[GGA-PBE] GaAl2P2As (Imm2): lattice constant a = 3.948 Å, lattice constant b = 11.84 Å, lattice constant c = 5.580 Å, density = 3.317 g/cm³, mean distance to the nearest neighbour = 2.399 Å
[GGA-PBE] Li4Zn4AsP3 (P-43m): lattice constant a = 5.802 Å, density = 3.887 g/cm³, mean distance to the nearest neighbour = 2.504 Å